Simulation summary

[r²SCAN with HSE06 band edges] BaDy2PdO5 (P4/mbm, tetragonal), dysprosium-site magnesium (Mg_{Dy}), at the allowed chemical potentials that minimize its formation energy (remark: further charges may be stable): defect formation energy of the 0 charge state for E_F at the valence band edge = 1.91 eV, defect formation energy of the -1 charge state for E_F at the valence band edge = 2.55 eV
[r2SCAN] InP, tin–cadmium complex (Sn_{In}–Cd_{In}): lowest energy found at a separation of 5.91 Å relative to the nearest-neighbor pair (charge state 0) = 0.10 eV
[r2SCAN] MgNi3B2 (P6422, hexagonal), single copper impurity atom (remark: it replaces Ni): ΔH_sol at saturation = 0.07 eV, volume difference relative to the pure host = 1.5 Å³ per solute atom
[r²SCAN with HSE06 band edges] La2ZnPtO6 (P21/c, monoclinic), lanthanum on the platinum site (La_{Pt}), at the allowed chemical potentials that minimize its formation energy (remark: further charges may be stable): ΔH_f (E_F = E_VBM + E_g/2) = 2.37 eV
[r2SCAN] johachidolite CaAlB3O7 (010) surface, outermost layer CaO, subsurface BO, from the bulk band edges: E_vac − E_VBM = 5.8 eV
[HSE06] C14H28CoN2O12 (101) surface (P-1, triclinic), outermost layer H2N (out of H5NO2), subsurface 2 C (out of C2O), 2 C (out of C2H), 2 H (out of 3 H) and C, from the bulk band edges: CBM depth below vacuum = 3.1 eV
[r2SCAN] Pt2AuZn4 (110) surface (Cmmm, orthorhombic), outermost layer Zn, subsurface Zn and Pt and, on the other side, outermost layer Zn, subsurface Pt: average surface formation energy = 1.27 J/m², average isotropic surface stress (positive = tensile) = 1.8 N/m
[r2SCAN] hexagonal La2O3 (10-10) surface, outermost layer half a layer of O, subsurface LaO, from the bulk band edges: CBM depth below vacuum = 0.7 eV; vs expt.: La2O3 (P-3m1): electron affinity = 1.9 eV
[HSE06] CsNa8B21O36 (I-4, tetragonal), sodium-site gadolinium (Gd_{Na}), at (x, y, z) = (0.17, 0.21, 0.26), Wyckoff 8g (remark: further charges may be stable; 4f levels left out): (2+/+) thermodynamic transition level above the valence band edge = 5.20 eV, (2+/+) thermodynamic transition level below the conduction band edge = 1.36 eV, (+/0) thermodynamic transition level above the valence band edge = 5.56 eV, donor ionization energy (+/0) = 1.00 eV
[r2SCAN] SrCrO4 (P21/c, monoclinic), neutral oxygen-site vacancy (V_{O}), lattice site 4e, (x, y, z) = (0.33, 0.6, 0.02), at the O-rich chemical potential: net magnetic moment change Δμ = 2 μB
[r²SCAN with HSE06 band edges] PbUO2(SeO3)2 (Pmc21), interstitial O, in the growth that favours it most (remark: further charges may be stable): defect formation energy of the 0 charge state for E_F at the valence band edge = 1.27 eV
[r²SCAN+rVV10] Ba6ZrS8 (Fm-3m), (210) surface, ending in S over Ba2ZrS2, from the bulk band edges: CBM depth below vacuum = 2.6 eV